First-principles data

CsKH2I4 [I422] / PBEsol / bulk modulus B: 10 GPa
Zr2V2SnGe [Imma] / r2SCAN / DOS within ~0.4 eV of E_F: 0.505 states/eV per atom / G_H: 49.13 GPa / isotropic Young's modulus in the Voigt–Reuss–Hill (VRH) scheme: 131.9 GPa / maximum zone-centre phonon frequency ω_max of the modelled cell: 290.1 cm⁻¹ / enthalpy of mixing ΔH_mix from the P4/nmm end members ZrVSn and ZrVGe: 30.33 meV atom⁻¹ / polycrystalline Poisson's ratio ν (Hill average): 0.342
Sc4Ge2Br3Cl [Cm], constrained to the Y4Ge2Br3Cl lattice / r2SCAN+D3(BJ) / mean NN distance: 2.787 Å / ⟨d_NN⟩ (Sc site, 6-fold coordination): 2.808 Å
CuAgHgSnSe2Te2 [C2], biaxially strained by +1.6% in the (010) plane / PBEsol / DOS within ~0.2 eV of E_F: 0.101 states/eV per atom / E_strain: 2.014 meV atom⁻¹ / average of the two in-plane principal stresses (tension taken as positive): 0.690 GPa
AuBiOTe [P4/nmm], on the lattice of AgBiOTe / r2SCAN / mean NN distance: 2.639 Å / ⟨d_NN⟩ (Au site, 8-fold coordination): 2.905 Å
wurtzite AlSb [P6_3mc], biaxially strained by -0.75% in the (0001) plane / HSE06 / computed direct gap E_g,dir: 1.711 eV [experiment: unstrained AlSb (phase not stated): smallest direct gap = 2.3 eV (0 K, at zone centre)]
LiCuGa2SeS3 [Cm] / PET-OMat-S (machine-learned potential) / v_t (polycrystal): 2.728 km s⁻¹ / θ_D from the mean sound velocity: 331.6 K
NaBaSF [P4/nmm], uniaxial strain ε = +3.6% along [001] / PBEsol+D3(BJ) / E_strain: 3.941 meV atom⁻¹ / stress along the uniaxial loading direction (positive for tension): 1.713 GPa